Simulation summary

With PET-MAD-S 1.6 (machine-learned potential), we obtain for InAlBAs3 (Cm) a G_Hill of 46.52 GPa, a VRH Young's modulus of 116.0 GPa, a VRH Poisson's ratio of 0.246, a Vickers hardness (empirical model) of 7.024 GPa, a polycrystalline longitudinal sound velocity of 5.268 km s⁻¹ and a polycrystalline shear wave velocity of 3.057 km s⁻¹.
Calculations on yttrium aluminum nitride (YAlN2) (P3m1) (-1.5% biaxial strain parallel to (10-10)) with HSE06 yield a calculated band gap of 2.93 eV.